First-principles data

We ran r²SCAN on wurtzite Al0.75Sc0.25N with O on 6.25% of the anion sites and compensating vacancies on 2.08% of the cation sites ((0001) film at -2% biaxial strain, one quasi-random Al35Sc12N45O3 cell) (remark: the same calculation in r2SCAN+rVV10 missed its lab check) and found that its k_t² is 7.3 %.

We ran r2SCAN+rVV10 on w-Al0.75Sc0.25N:Ga with Ga at 8.33% of cation sites ((0001) film, biaxial strain ε = -3%, one quasi-random cation arrangement in an Al32Sc12Ga4N48 cell) (remark: this method missed its lab check) and found that its k_t² is 5.0 %.

We ran LDA on wurtzite GaN co-doped with Zn (4.17% of cation sites) and Hf (4.17% of cation sites) (zero external stress, random alloy modelled by one Ga44Zn2Hf2N48 SQS) (remark: not checked against measurements) and found that its k_t² is 2.1 %.

We ran r2SCAN+rVV10 on wurtzite Al0.67Sc0.33N with Mg on 8.33% of the cation sites and O on 8.33% of the anion sites (zero external stress, random alloy modelled by one Al28Sc16Mg4N44O4 SQS) (remark: this method missed its lab check) and found that its k_t² is 27.4 %.

When w-GaN:Sc with Sc at 50% of cation sites ((0001) film, biaxial strain ε = -1%, one quasi-random cation arrangement in a Ga24Sc24N48 cell) is calculated with r2SCAN+rVV10 (remark: not checked against measurements), the k_t² is 18.6 %.

When wurtzite AlN with Mg on 4.17% of the cation sites and Zr on 4.17% of the cation sites (stress-free, one quasi-random Al44Mg2Zr2N48 cell) is calculated with GGA-PBEsol (remark: the same calculation in r2SCAN+rVV10 missed its lab check), the k_t² is 9.9 %.

We ran LDA on wurtzite ZnO co-doped with Na (16.7% of cation sites) and Al (16.7% of cation sites) (zero external stress, random alloy modelled by one Zn32Na8Al8O48 SQS) (remark: not checked against measurements) and found that its k_t² is 9.6 %.

When wurtzite Al0.75Sc0.25N with Be on 4.17% of the cation sites and O on 4.17% of the anion sites (zero external stress, random alloy modelled by one Al34Sc12Be2N46O2 SQS) is calculated with LDA (remark: the same calculation in r2SCAN+rVV10 missed its lab check), the k_t² is 21.1 %.

We ran GGA-PBEsol on wurtzite AlN co-doped with Ca (16.7% of cation sites) and V (8.33% of cation sites) (zero external stress, random alloy modelled by one Al36Ca8V4N48 SQS) (remark: the same calculation in r2SCAN+rVV10 missed its lab check) and found that its k_t² is 8.7 %.

When wurtzite GaN co-doped with Be (16.7% of cation sites) and Sn (16.7% of cation sites) (zero external stress, random alloy modelled by one Ga32Be8Sn8N48 SQS) is calculated with r²SCAN (remark: not checked against measurements), the k_t² is 1.7 %.

We ran r²SCAN on wurtzite AlN co-doped with Zn (16.7% of cation sites) and Hf (16.7% of cation sites) ((0001) film, biaxial strain ε = +1%, one quasi-random cation arrangement in an Al32Zn8Hf8N48 cell) (remark: the same calculation in r2SCAN+rVV10 missed its lab check) and found that its k_t² is 15.6 %.

When w-Al0.67Sc0.33N:B with B at 8.33% of cation sites ((0001) film, biaxial strain ε = -1%, one quasi-random cation arrangement in an Al28Sc16B4N48 cell) is calculated with r²SCAN (remark: the same calculation in r2SCAN+rVV10 missed its lab check), the k_t² is 9.8 %.